Calculated properties

| Crystal | Case | Theory | net unpaired spin on all germanium atoms combined [electrons] | net unpaired spin on all molybdenum atoms combined [electrons] |
|---|---|---|---|---|
| Ge | substitutional molybdenum atom, at the measured lattice, charge 0, spin 1, about Td symmetry | r²SCAN on HSE06 geometries | 0.14 | 1.86 |